First-principles data

* C30H34O2 (P-1): r²SCAN+rVV10 44 component of the elastic stiffness tensor in Voigt notation 5.4 GPa, 55 component of the elastic stiffness tensor in Voigt notation 8.6 GPa, 66 component of the elastic stiffness tensor in Voigt notation 3.5 GPa, 14 component of the elastic stiffness tensor in Voigt notation 0.3 GPa, 15 component of the elastic stiffness tensor in Voigt notation -5.7 GPa, 16 component of the elastic stiffness tensor in Voigt notation 2.6 GPa
* SnTiSr2O6 (Fm-3m): r2SCAN highest ν_NQR(O) 1.01 MHz
* ferberite (WFeO4): r²SCAN+U electron effective mass along [010] 2.4 m₀, electron mass 8° off the ab-plane normal 3.8 m₀, electron mass 8° off the a-axis 7.6 m₀
* Ba2BO3Cl (P-3m1): r2SCAN energy above the convex hull 0.0 meV per atom, cohesive energy per atom 5.92 eV/atom, density 4.37 g/cm3
* Mg2Tl3F7 (I4/mmm): r2SCAN electron mass m* in the basal (ab) plane 0.53 m₀, electron m* (∥ c) 3.4 m₀
* YScRh (P21/m): r2SCAN rhodium electric field gradient (V_zz) -12.8 ×10²¹ V/m², rhodium electric field gradient (EFG) asymmetry parameter 0.28
* InCl (Cmcm): r²SCAN+rVV10 average volume of indium atoms by Bader partitioning 26.9 Å3, average volume of chlorine atoms by Bader partitioning 29.3 Å3
* Tl2Te3 (Cc): r²SCAN+rVV10 11 component of the elastic stiffness tensor in Voigt notation 38.5 GPa, 12 component of the elastic stiffness tensor in Voigt notation 16.7 GPa, 13 component of the elastic stiffness tensor in Voigt notation 17.7 GPa, 22 component of the elastic stiffness tensor in Voigt notation 34.3 GPa, 23 component of the elastic stiffness tensor in Voigt notation 15.8 GPa, 33 component of the elastic stiffness tensor in Voigt notation 30.6 GPa